Calculated properties

[HSE06] rhombohedral KIrSe₂ (R3̄m): computed band gap = 1.96 eV
[DSH] tetragonal ordered Ga₀.₆Al₀.₄P (I4̄m2): computed band gap = 2.39 eV
[HISS] monoclinic B₂Al₂NAs₃ (C2): computed band gap = 0.95 eV
[B1WC] triclinic ordered LiTe₀.₇₅S₀.₂₅ (P1): computed band gap = 1.37 eV